Computed values

| Crystal | Space group | Theory | Remark | Density of states within about 0.2 eV of the Fermi energy [states/eV per atom] |
|---|---|---|---|---|
| Hg3Sn2Se4Te | R3m | r²SCAN | doubtful | 0.336 |